DFT results

Within r²SCAN+U, at 300 K with vibrations, MnB2O4 (I-4) is found to have a V(300 K) from r2SCAN+U including phonons of 8.85 Å³/atom.
MnV2O7 (P6_3/m) was studied in r²SCAN+U, at 300 K with vibrations, where its V(300 K) from r2SCAN+U including phonons equals 15.27 Å³/atom.
Within r²SCAN+U+rVV10, at 300 K with vibrations, Rb2NiMnCl6 (P4/mmm) is found to have a V(300 K) from r2SCAN+U including phonons of 24.43 Å³/atom.